DFT results

BaO (space group P63/mmc, #194), carriers: electrons | a model fitted to full electron-phonon transport (PBEsol, on bands fitted to HSE06's) | maximum n-type power factor (direction-averaged, from a model fitted to full matrix elements) 1.4 μW/(cm K²)
Zn2GaTaN4 (space group I-4), carriers: electrons | a model fitted to full electron-phonon transport (PBEsol, on bands fitted to HSE06's, with spin-orbit coupling) | maximum n-type power factor (direction-averaged, from a model fitted to full matrix elements) 9.6 μW/(cm K²)
AgI-IV, carriers: both | a model fitted to full electron-phonon transport (PBEsol, on bands fitted to HSE06's, with spin-orbit coupling) | maximum n-type power factor (direction-averaged, from a model fitted to full matrix elements) 4.3 μW/(cm K²) | optimised power factor S²σ for hole doping (directional mean, model calibrated on full matrix elements) 3.7 μW/(cm K²)
chalcopyrite CuBS2, carriers: both | a model fitted to full electron-phonon transport (PBEsol, on bands fitted to HSE06's, with spin-orbit coupling) | maximum n-type power factor (direction-averaged, from a model fitted to full matrix elements) 28 μW/(cm K²) | optimised power factor S²σ for hole doping (directional mean, model calibrated on full matrix elements) 36 μW/(cm K²)
TlYTe2 (space group R-3m, #166), carriers: electrons | a model fitted to full electron-phonon transport (PBEsol, on bands fitted to HSE06's) | maximum n-type power factor (direction-averaged, from a model fitted to full matrix elements) 23 μW/(cm K²)
SrSnN2 (space group R-3m, #166), carriers: electrons | a model fitted to full electron-phonon transport (PBEsol, on bands fitted to HSE06's) | maximum n-type power factor (direction-averaged, from a model fitted to full matrix elements) 7.4 μW/(cm K²)
LuBiO3 (space group R-3), carriers: electrons | a model fitted to full electron-phonon transport (PBEsol, on bands fitted to HSE06's, with spin-orbit coupling) | maximum n-type power factor (direction-averaged, from a model fitted to full matrix elements) 2.9 μW/(cm K²)
B2AsP (space group Pna21, #33) | a model fitted to full electron-phonon transport (PBEsol, on bands fitted to HSE06's, with spin-orbit coupling) | maximum n-type power factor (direction-averaged, from a model fitted to full matrix elements) 110 μW/(cm K²)
SiC (space group P42/mnm), carriers: electrons | a model fitted to full electron-phonon transport (PBEsol, on bands fitted to HSE06's) | maximum n-type power factor (direction-averaged, from a model fitted to full matrix elements) 71 μW/(cm K²)
chalcopyrite CuAlS2 (space group I-42d), carriers: electrons | a model fitted to full electron-phonon transport (PBEsol, on bands fitted to HSE06's) | maximum n-type power factor (direction-averaged, from a model fitted to full matrix elements) 16 μW/(cm K²)
InGeSe (space group P-3m1), carriers: electrons | a model fitted to full electron-phonon transport (PBEsol, on bands fitted to HSE06's) | maximum n-type power factor (direction-averaged, from a model fitted to full matrix elements) 20 μW/(cm K²)
InAlO3 (space group R3c, #161), carriers: electrons | a model fitted to full electron-phonon transport (PBEsol, on bands fitted to HSE06's) | maximum n-type power factor (direction-averaged, from a model fitted to full matrix elements) 4.4 μW/(cm K²)
Th3P4-type Th3As4, carriers: electrons | a model fitted to full electron-phonon transport (PBEsol, on bands fitted to HSE06's, with spin-orbit coupling) | maximum n-type power factor (direction-averaged, from a model fitted to full matrix elements) 29 μW/(cm K²)
Cs3NdSb2O6 (space group P-3m1, #164) | a model fitted to full electron-phonon transport (PBEsol, on bands fitted to HSE06's) | maximum n-type power factor (direction-averaged, from a model fitted to full matrix elements) 3.5 μW/(cm K²)
delafossite AgAlO2 (space group R-3m, #166), carriers: electrons | a model fitted to full electron-phonon transport (PBEsol, on bands fitted to HSE06's) | maximum n-type power factor (direction-averaged, from a model fitted to full matrix elements) 8.4 μW/(cm K²)
KPrCd2S4 (space group P-3m1, #164), carriers: electrons | a model fitted to full electron-phonon transport (PBEsol, on bands fitted to HSE06's) | maximum n-type power factor (direction-averaged, from a model fitted to full matrix elements) 2.3 μW/(cm K²)